Calculated properties

Formula & Space group & Case & Theory & Ratio of maximum to minimum directional lattice thermal conductivity at 300 K from the Boltzmann transport equation with the r2SCAN functional & Coherence fraction κ$_{C}$/(κ$_{P}$ + κ$_{C}$) at 300 K from r2SCAN BTE calculations [%] & Proportion of heat-carrying phonon scattering due to four-phonon interactions in an r2SCAN BTE calculation at 300 K [%] \\
\hline
LaScS3 & Cmcm & temperature: 300 & r2SCAN & 1.72 & 5 & 6 \\
LaIrS3 & Cmcm & temperature: 300 & r2SCAN & 2.56 & 1 & 6 \\